formula; space group; system; method; remark; result
Cu1 Gd1 Sn1; P6_3mc; +1% uniaxial strain along [1-100]; GGA-PBEsol; doubtful; "density of electronic states g(E) within roughly 0.2 eV on either side of the Fermi level 0.204 states/eV per atom; spin polarisation near the Fermi level 28.92 %"
Ca2TiFeO6; P4/mmm; -; GGA-PBEsol; -; "density of electronic states g(E) within roughly 0.2 eV on either side of the Fermi level 0.186 states/eV per atom; spin polarisation near the Fermi level -60.47 %; Voigt–Reuss–Hill shear modulus 104.4 GPa; Hill-averaged Young's modulus 262.9 GPa; elastic tensor component C11 331.3 GPa; elastic tensor component C12 100.2 GPa"
Cu2TlTe2; I4/mmm; at 3 GPa; GGA-PBE; -; density of electronic states g(E) within roughly 0.2 eV on either side of the Fermi level 0.343 states/eV per atom
Au2 Co1 Cu1 Sn4; P2/m; +0.75% uniaxial strain along [001]; GGA-PBEsol; -; "density of electronic states g(E) within roughly 0.2 eV on either side of the Fermi level 0.517 states/eV per atom; total energy per atom referenced to zero strain 0.341 meV atom⁻¹; uniaxial tensile stress (negative in compression) 0.688 GPa"